1. YKTe₂ (P-3m1): DFT (PBEsol) (remark: without LO-TO splitting) highest optical phonon frequency at Γ 191 1/cm
2. Ga₃La₄Si₅ (Cm), constrained to the Sc₄Ga₃Si₅ lattice: PET-OMat-S (machine-learned potential) (remark: without LO-TO splitting) highest optical phonon frequency at Γ 467 1/cm
3. Cd₃Mg₂SSe₄ (R3m), -0.75% biaxial strain parallel to (0001): DFT (PBEsol) (remark: without LO-TO splitting) highest optical phonon frequency at Γ 323 1/cm
4. AlBN₂ (R3m), under uniaxial strain of +0.75% in the [0001] direction: DFT (PBEsol) (remark: without LO-TO splitting) highest optical phonon frequency at Γ 1139 1/cm
5. monoclinic NiP₂ (C2/c), +1.5% biaxial strain parallel to (010): DFT (r2SCAN) (remark: without LO-TO splitting) highest optical phonon frequency at Γ 457 1/cm
6. Ru3As2 (P-3m1), on the lattice of Ru3P2: DFT (r2SCAN) (remark: without LO-TO splitting) highest optical phonon frequency at Γ 363 1/cm
7. HfAu4 (I4/m): DFT (r2SCAN) (remark: without LO-TO splitting) highest optical phonon frequency at Γ 137 1/cm
8. BiSn₂SbS₅ (R3m): rVV10 (remark: without LO-TO splitting) highest optical phonon frequency at Γ 262 1/cm
9. Pt3SSe2Te3 (P3m1): rVV10 (remark: without LO-TO splitting) highest optical phonon frequency at Γ 255 1/cm
10. LaNaOSe (P4/nmm): SevenNet-l3i5 (machine-learned potential) (remark: without LO-TO splitting) highest optical phonon frequency at Γ 463 1/cm
11. Cd2OTe (I-42d): SevenNet-l3i5 (machine-learned potential) (remark: without LO-TO splitting) highest optical phonon frequency at Γ 340 1/cm
12. CuSrSeF (P4/nmm): hybrid DFT (HSE06) (remark: without LO-TO splitting) highest optical phonon frequency at Γ 297 1/cm
13. W₅TaTi₂ (C2/m): PET-OMAD-S (machine-learned potential) (remark: without LO-TO splitting) highest optical phonon frequency at Γ 291 1/cm
14. ZrSn2 (Cmcm): DFT (r2SCAN) (remark: without LO-TO splitting) highest optical phonon frequency at Γ 195 1/cm
15. AgTi₂B₂ (Cmmm): PET-OMAD-S (machine-learned potential) (remark: without LO-TO splitting) highest optical phonon frequency at Γ 893 1/cm
16. Al₂CuAg (R3m): DFT (PBEsol) (remark: without LO-TO splitting) highest optical phonon frequency at Γ 296 1/cm
17. Al₂Nb₃Ti₃C₄ (P-3m1): PET-MAD-S 1.6 (machine-learned potential) (remark: without LO-TO splitting) highest optical phonon frequency at Γ 663 1/cm
18. ZrHf₂N (Cmmm), under uniaxial strain of +1.2% in the [010] direction: MACE-MPA-0 (machine-learned potential) (remark: without LO-TO splitting) highest optical phonon frequency at Γ 397 1/cm
19. In₄BSb₅ (R3m): PET-OMat-S (machine-learned potential) (remark: without LO-TO splitting) highest optical phonon frequency at Γ 502 1/cm
20. Mg3ZnCd (Imm2), at 2 GPa: DFT (r2SCAN) (remark: without LO-TO splitting) highest optical phonon frequency at Γ 296 1/cm
21. B3N2Sb (P-4m2): PET-MAD-S 1.6 (machine-learned potential) (remark: without LO-TO splitting) highest optical phonon frequency at Γ 1116 1/cm
22. InPdHfMg (F-43m): hybrid DFT (HSE06) (remark: without LO-TO splitting) highest optical phonon frequency at Γ 238 1/cm
23. CdCaBr₂ (R-3m): DFT (r2SCAN) (remark: without LO-TO splitting) highest optical phonon frequency at Γ 242 1/cm
24. AlGa₃InSb₅ (R3m): GAM (remark: without LO-TO splitting) highest optical phonon frequency at Γ 295 1/cm